| Compound | Space group | Case | Theory | Remark | Result |
|---|---|---|---|---|---|
| Ga<sub>2</sub>O<sub>3</sub> in the amorphous state | - | O atom (bonded to 3 Ga; 3.59 Å from the defect) at interstitial H (charge +1; as a hydroxyl; nearest metals Ga at 2.4 Å, Ga at 2.4 Å, Ga at 2.8 Å, Ga at 3.0 Å and Ga at 3.3 Å) | r²SCAN | not checked against measurements; a learned potential made the glass; without the cell's charged background, about 0.2 eV higher per unit of positive charge; with the core hole its sign may differ | initial-state O 1s core-level binding energy shift relative to the O average in the defect-free film 0.01 eV; defect-induced initial-state shift in the O 1s binding energy of the same atom 0.21 eV |
| amorphous HfO2 and amorphous SiO2 between TiN(001) electrodes with 1.7 more O per nm² | - | O atom (bonded to 3 Hf at 1.95 to 2.21 Å; 3.3 Å from the defect's centre; 4.3 Å into the amorphous HfO2 from the electrode's outer plane) at Cl on O's site (2.4 Å into the amorphous HfO2 from the electrode's outer plane) in a stack | r2SCAN ΔSCF | atoms' shifts narrowly missed their lab check; one small model of the interface; the stack has a lower, rebuilt form; includes a wider rearrangement of the stack; the oxide's binding energies are probably too high | O 1s CEBE (zero at E<sub>F</sub>, scale calibrated to one measured line) 532.11 eV |
| cubic boron arsenide | F-43m, no. 216 | C<sub>As</sub>-V<sub>B</sub> associate, charge -1, C3v symmetry, local vibrational mode: the 2nd highest of 5, mostly of atoms other than the defect's C, 2-fold degenerate, in a phonon gap | RPBE at r2SCAN's lattice | its lab check passed, but had no case like this; the ground state's spin is unsure; another spin is lower in r2SCAN | harmonic vibrational frequency (64-site supercell, single k-point) 552 cm-1 |
| silicon (Si) | - | Ge<sub>Si</sub>-Te<sub>Si</sub> associate, spin-polarized, total moment 1 μB at charge state +1 and 0 μB at charge state 0 | DD-r2SCAN | depends on the cell's size; such values missed their lab check | photon energy of vertical emission on electron capture at charge +1, if radiative 0.15 eV; E<sub>abs</sub> for electron photoemission to the conduction band from q = 0 (vertical) 0.18 eV; vertical transition energy for radiative hole capture, initial charge state 0 0.96 eV; E<sub>abs</sub> for hole photoemission to the valence band from q = +1 (vertical) 0.99 eV |
| polar orthorhombic ZrO<sub>2</sub> (space group Pca2_1) with 3.12% of the cations replaced by Ba and 3.12% by W | - | cell and ions relaxed to zero stress, single Zr<sub>30</sub>BaWO<sub>64</sub> SQS cell | r2SCAN+rVV10 | not checked against measurements | lattice parameter a 5.294 Å; cell length b 5.086 Å; lattice constant c 5.109 Å |
| initially bare InP(110), after adsorbing 5.4 I per nm² | - | reaction HI(g) → I(surface) + 1/2 H2(g), 1.47 nm² cell | RPBE//r2SCAN+rVV10 | r2SCAN+rVV10 missed its lab check on metals; a rebuilt layer, which a real surface needn't reach | ΔE<sub>r</sub> averaged over coverage from 0 to this value -0.83 eV |
| h-boron nitride | P6<sub>3</sub>/mmc, no. 194 | Mg<sub>B</sub>-V<sub>N</sub> associate, at the measured lattice, charge -2, atom: Mg with 3 N at 1.92 to 2.34 Å and 2 B at 2.29 to 2.30 Å, part of the defect | r2SCAN ΔSCF | such values missed their lab check, which had only other elements; the frozen core may make Mg's shifts 10 to 20% too large | Mg 2p XPS chemical shift vs. Mg on the B site (q = -1) -0.76 eV; initial-state component of the Mg 2p XPS chemical shift, referenced to magnesium substituting for boron in the -1 charge state -0.36 eV; final-state contribution to the Mg 2p core-level shift relative to Mg on the B site in charge state -1 -0.40 eV |
| zinc oxide (ZnO) | P6<sub>3</sub>mc, no. 186 | Hg_Zn at an (a+c)-type threading mixed dislocation, 1/3⟨11-23⟩(1-100) slip system, dislocation line along [0001], lowest-energy core configuration found, 1 defect per 10.4 Å of dislocation length | r²SCAN | - | nearest-neighbor distance of Hg in bulk, q = 0 2.23 Å; net charge on the mercury atom from Löwdin population analysis, for the bulk defect with total charge 0 1.27 e; bulk defect relaxation volume (q = 0) 9.3 Å³ |
| amorphous oxide of In and Ga in the atomic ratio 1:1 | - | Ga atom (neighbours O at 1.85, 1.91 and 1.93 Å; H at 1.57 Å; nearest metal Ga at 3.00 Å; 1.57 Å from the defect) at an O vacancy holding one H (charge +1; as H on metal; the missing O was bonded to 1 In and 2 Ga; nearest metals Ga at 1.9 Å, In at 2.3 Å, Ga at 2.8 Å, In at 3.5 Å and In at 3.6 Å) | r²SCAN | such values missed their lab check; a learned potential made the glass | ⁷¹Ga quadrupolar coupling constant C_Q -27.6 MHz; asymmetry η<sub>Q</sub> of the quadrupole coupling tensor 0.24 |
| Cl_O in amorphous In-Ga-Zn-O (In:Ga:Zn = 2:2:1) | - | - | HSE06 (relaxed in HSE06) | a learned potential made the glass; not checked against measurements; a lower hop is often missed; one hop doesn't show how mobile it is; the sites that gave a value needn't be typical | standard deviation across sites of the lowest single-hop activation energy of Cl, charge +1 0.49 eV |
| wurtzite AlN | P63mc | Pt on Al's site, charge -1, spin 1, about Cs symmetry, nucleus: N with 3 Al at 1.82 to 1.85 Å and 1 Pt at 2.17 Å, 2.17 Å from the atom with the most spin, mean of 2 alike | HSE06 | - | integrated p spin density inside the atomic PAW sphere 0.109 electrons |
| AlH(CH<sub>3</sub>)<sub>2</sub>* dissociation to Al(CH<sub>3</sub>)<sub>2</sub>* and H* on the Al/Sc-terminated Al<sub>3</sub>Sc(111) surface at a preadsorbed Cl coverage of 8.6 nm⁻² | - | slab area 1.16 × 10⁻¹⁴ cm² per cell | rev-vdW-DF2 | this method puts whole depositions too far uphill; the layer rearranges into a higher form than its reference, and a lower one may exist | energy of reaction with all species adsorbed separately -0.32 eV |
| the reaction SiBrN(CH3)2* → SiN(CH3)2* + Br* on Si/Ti-terminated C54-TiSi2(131) (axes a < b < c) | - | - | harmonic transition-state theory on rev-vdW-DF2 | this method missed its lab check on barriers; an earlier saddle may be higher | 300 °C reverse rate constant per site at unit coverages, log10(k/s⁻¹) 1.0 |
| bare, siloxane-bridged (0001) surface of α-quartz SiO<sub>2</sub> | - | reaction AlMe3 → AlMe2* + Me* (dissociative adsorption), simulation box cross-sectional area: 1.44 nm2 | RPBE//r2SCAN+rVV10 | not checked against measurements | E<sub>ads</sub> before reaction (negative = bound) 0.34 eV |
| Mo | Im-3m | Y on Mo's site at the 1/2⟨111⟩ 71° mixed dislocation, Burgers vector 1/2⟨111⟩, line along ⟨111⟩, glide plane (110), one defect per 8.1 Å of line | r2SCAN on PBEsol geometries | this method missed its lab check in other metals; a better site may be missing | E<sub>b</sub> to the dislocation, positive if attractive 1.61 eV |
| amorphous oxide of Ga and Zn in the atomic ratio 5:1 | - | O atom (bonded to 3 Ga; 2.62 Å from the defect) at interstitial H (charge -1; as a hydroxyl; nearest metals Zn at 2.5 Å, Ga at 2.5 Å, Zn at 2.6 Å, Ga at 2.8 Å and Ga at 3.0 Å) | HSE06 on r2SCAN geometries | such values missed their lab check; a learned potential made the glass; metals trap two of the electrons | ¹⁷O NMR quadrupolar coupling parameter C_Q 5.32 MHz |